Computed values

r²SCAN gives tetragonal SrIrPtGe2 (space group P4/nmm, tetragonal) a shortest Ir–Ge bond length of 2.50 Å, a shortest Pt–Ge bond length of 2.52 Å and a shortest Sr–Pt bond length of 3.29 Å.
r²SCAN predicts that rhombohedral Y8C3Se3S (space group R-3m, rhombohedral) has a mean imaginary dielectric constant ε₂ due to interband transitions at wavelengths of 800 to 2500 nm of 8.9.